First-principles data

At the r²SCAN+rVV10 level, Rb₂AgPS₄ in P-1, #2 shows a formation energy of -0.9 eV/atom.